Computed values

ωB97X-D3(BJ) gives gaseous SnF3(OH)⁺ (doublet, cation of: trifluoro(hydroxo)tin) a Hirshfeld charge on Sn of 1.15 e, a Hirshfeld (stockholder) charge of each F atom of -0.17 e, a Hirshfeld charge on the OH ligand of 0.38 e, a Hirshfeld atomic spin population of tin of 0.02, a Hirshfeld atomic spin population of each F of 0.01 and an integrated spin density on the OH ligand (Hirshfeld partitioning) of 0.97.
ωB97X-D3(BJ) predicts that gaseous SnHF⁺ (doublet, cation of: fluorohydridotin) has a Hirshfeld charge on Sn of 1.11 e, a Hirshfeld charge on H of 0.09 e, a Hirshfeld charge on F of -0.20 e, a Hirshfeld atomic spin population of tin of 0.61, a Hirshfeld atomic spin population of hydrogen of 0.31 and a Hirshfeld atomic spin population of fluorine of 0.08.
ωB97X-D3(BJ) predicts that gaseous SnH2(OH)⁻ (singlet, anion of: dihydrido(hydroxo)tin) has a Hirshfeld charge on Sn of -0.19 e, a Hirshfeld charge of each terminal hydrogen attached directly to the central tin of -0.21 e and a Hirshfeld charge on the OH ligand of -0.39 e.
ωB97X-D3(BJ) gives gaseous SnH2(NH2) (name: amidodihydridotin) a Hirshfeld charge on Sn of 0.32 e, a Hirshfeld charge of each terminal hydrogen attached directly to the central tin of -0.09 e, a Hirshfeld fragment charge of the amide (NH2) ligand of -0.14 e, a Hirshfeld atomic spin population of tin of 0.68, a Hirshfeld spin on each terminal H bound directly to the central Sn of 0.08 and a Hirshfeld spin population of the amido group of 0.16.